Mg$_2$SSe in P3m1, No. 156 | GLLB-SC | calculated band gap: 5.16 eV
Hg$_6$SSe$_5$ in P3m1, No. 156 | HSE06+D3(BJ) | calculated band gap: 0.00 eV